Calculated properties

monoclinic K8Pd3H8 (potassium palladium hydride) (C2/m, monoclinic) / r²SCAN / volume: 22 Å³ per atom
tetragonal Cs3AgF6 (cesium silver fluoride) (I4/mmm, tetragonal) / r²SCAN / volume: 22 Å³ per atom
orthorhombic intermetallic TiIrGa2 (Cmcm, orthorhombic) / r²SCAN / volume: 16 Å³ per atom
YNi3Ge2 (C2/m) / r²SCAN / volume: 15 Å³ per atom
tetragonal intermetallic MgAgZn2 (I-4m2, tetragonal) / r²SCAN / volume: 16 Å³ per atom
trigonal intermetallic BaYPd2Ga2 (P-3m1, trigonal) / r²SCAN / volume: 24 Å³ per atom
orthorhombic AcCdSi (actinium cadmium silicide) (Imma, orthorhombic) / r²SCAN / volume: 27 Å³ per atom
tetragonal intermetallic ScPd5Ag2 (I4/mmm, tetragonal) / r²SCAN / volume: 16 Å³ per atom
orthorhombic RbPbIn2Br5 (rubidium lead indium bromide) (Cmc2_1, orthorhombic) / r²SCAN+rVV10 / volume: 39 Å³ per atom
monoclinic PbPaCl6 (lead protactinium chloride) (C2/m, monoclinic) / r²SCAN+rVV10 / volume: 31 Å³ per atom
tetragonal Ba5PbI4 (barium lead iodide) (I4/m, tetragonal) / r²SCAN+rVV10 / volume: 43 Å³ per atom
CaLuAgS3 (C2/m) / r²SCAN / volume: 21 Å³ per atom
monoclinic intermetallic Ba5IrAu2 (C2/c, monoclinic) / r²SCAN / volume: 40 Å³ per atom
tetragonal Ga1 Ir2 Mn2 Si1 Ti2 (P-4m2, tetragonal) / r²SCAN / volume: 13 Å³ per atom
LaPtGa2Si (I4mm) / r²SCAN / volume: 20 Å³ per atom
orthorhombic As1 Ba1 Se3 (Pna2_1, orthorhombic) / r²SCAN+rVV10 / volume: 30 Å³ per atom
Zr3Ti2Si3 (P63/mcm) / r²SCAN / volume: 18 Å³ per atom
monoclinic HfF4·3H2O (P2_1/c, monoclinic) / r²SCAN+rVV10 / volume: 9 Å³ per atom
tetragonal Sc2ZrNbO (scandium zirconium niobium oxide) (P4/mmm, tetragonal) / r²SCAN / volume: 17 Å³ per atom
tetragonal intermetallic Ti3Co2Ag (P4/mmm, tetragonal) / r²SCAN / volume: 15 Å³ per atom
monoclinic intermetallic Ba8RhPtAg2 (P2/m, monoclinic) / r²SCAN / volume: 47 Å³ per atom
K3YAc2O6 (C2/m) / r²SCAN / volume: 19 Å³ per atom
orthorhombic Cs2PaS3 (cesium protactinium sulfide) (Cmcm, orthorhombic) / r²SCAN+rVV10 / volume: 37 Å³ per atom
tetragonal Rb2CuZnF6 (rubidium copper zinc fluoride) (I4/mmm, tetragonal) / r²SCAN / volume: 14 Å³ per atom